Computed values

- GaFe2Mn in Immm, (010)-oriented surface, 8.0 Å thick film: DFT (LDA) (remark: doubtful: it includes the strain energy of another functional's geometry) γ_surf 2.59 J/m²
- fergusonite LaNbO4 in C2/c, (110) surface, 9.8 Å film: DFT (PBEsol) γ_surf 0.98 J/m²
- Cu2LaSrSb2 in P-3m1, (11-20)-oriented surface, 6.6 Å thick film: hybrid DFT (HSE06) (remark: doubtful: it includes the strain energy of another functional's geometry) γ_surf 0.93 J/m²
- RhLaNP in P4/nmm, (100)-oriented surface, 5.8 Å thick film: PET-MAD-S 1.6 (machine-learned potential) γ_surf 1.52 J/m²
- PtIrTi in P6_3/mmc, (11-20)-oriented surface, 8.7 Å thick film: r2SCAN+D3(BJ)-ATM+SOC (remark: doubtful: it includes the strain energy of another functional's geometry) γ_surf 2.32 J/m²
- Cu9Ag in Pmmm, (110)-oriented surface, 6.3 Å thick film: MACE-MPA-0 (machine-learned potential) γ_surf 1.10 J/m²
- Al3InAs3Sb in P3m1, (11-20)-oriented surface, 6.2 Å thick film: DFT (r2SCAN) γ_surf 0.64 J/m²
- ZnMgSr2 in P4/mmm, (110)-oriented surface, 13.7 Å thick film: DFT (PBEsol) γ_surf 0.56 J/m²
- GaPdO2 in R-3m, (11-20)-oriented surface, 7.3 Å thick film: SevenNet-0 (machine-learned potential) γ_surf 0.83 J/m²
- CoCaSi in P4/nmm, (100)-oriented surface, 5.8 Å thick film: PET-OMat-S (machine-learned potential) γ_surf 1.05 J/m²
- Cd2SnGeAs4 in I-42m, (100) surface, 11.8 Å film: DFT (PBEsol) γ_surf 0.64 J/m²
- ZnLa2Ca in Immm, (001)-oriented surface, 12.3 Å thick film: HSE03 (remark: doubtful: it includes the strain energy of another functional's geometry) γ_surf 0.97 J/m²
- RuNb8 in I4/mmm, (101)-oriented surface, 12.3 Å thick film: GAM (remark: doubtful: it includes the strain energy of another functional's geometry) γ_surf 3.10 J/m²
- Mo3Ti2 in R-3m, (11-20)-oriented surface, 6.6 Å thick film: DFT (LDA) (remark: doubtful: it includes the strain energy of another functional's geometry) γ_surf 2.88 J/m²
- InCuAgMg in F-43m, (110)-oriented surface, 9.2 Å thick film: DFT (r2SCAN) (remark: doubtful: the cells may differ in a second way, such as a distortion that only some of them made, so their differences needn't come from the stated change) γ_surf 0.80 J/m²
- Fe2GeSi in P4/mmm, (110)-oriented surface, 3.9 Å thick film: PBEsol+SOC γ_surf 1.65 J/m²
- Ga2O3 in Pbcn, (100) surface, 7.4 Å film: hybrid DFT (HSE06) γ_surf 1.16 J/m²
- YS2 in C2/m, (010) surface, 6.4 Å film: DFT (LDA) (remark: doubtful: it includes the strain energy of another functional's geometry) γ_surf 0.97 J/m²
- ScY4Sb5 in I4/m, (100)-oriented surface, 19.1 Å thick film: DFT (PBEsol) γ_surf 0.87 J/m²
- IrMnCaGe2 in I-4m2, (100)-oriented surface, 8.0 Å thick film: DFT (LDA) (remark: doubtful: it includes the strain energy of another functional's geometry) γ_surf 1.77 J/m²
- PtMgO3 in R3c, (11-20)-oriented surface, 5.2 Å thick film: DFT (r2SCAN) γ_surf 1.93 J/m²
- GaZnAg2Ca4 in R-3m, (11-20)-oriented surface, 10.3 Å thick film: DFT (r2SCAN) γ_surf 0.71 J/m²
- RuTi3 in Fm-3m, (110)-oriented surface, 4.4 Å thick film: DFT (r2SCAN) γ_surf 2.03 J/m²
- Bi2AgPt in P-3m1, (10-10)-oriented surface, 7.7 Å thick film: hybrid DFT (HSE06) (remark: doubtful: it includes the strain energy of another functional's geometry) γ_surf 0.56 J/m²